DFT results

With LDA, we obtain for Ca4PBiBr2 (P2/m, monoclinic) a volume of 27.6 Å³ per atom.